Calculations on a nanosheet of Bi3SbTe6 with HSE06 yield an ionization potential of 5.6 eV.

Calculations on CuInS2(11-20) (P63/mmc) (5.9 Å thick) with PBE yield an ionization potential of 5.5 eV. Measurements on CuInS2 (I-42d) find an ionisation energy of 5.05 eV.

Calculations on Ge5STe4(010) (Cm) (4.1 Å thick) with HSE06 yield an ionization potential of 4.8 eV.

Calculations on a sheet of Mo3SSe3Te2 with PBE (remark: doubtful) yield an ionization potential of 5.2 eV.